First-principles data

A surface Zr atom (bonded to 6 O, and to Cl of the adsorbate; 1.3 Å below the adsorbate-free surface's top heavy atom; one of 3 alike) beside reacted SiMe2Cl2 (split into C2H6ClSi (on O and Zr) and Cl (on Zr)) on clean ($\bar{1}$11) face of ZrO$_2$ in the monoclinic phase (coverage = 0.75/nm2) was studied in HSE06 ΔSCF on r2SCAN+rVV10 geometries (remark: its lab check passed, but had no case like this; its calibration, in a metal, may not carry over; other products may be lower; less sure for a transition metal in a compound), where its Zr 3d5/2 binding energy (referenced to the vacuum level of the adsorbate-free surface, calibrated to one measured line) equals 186.85 eV.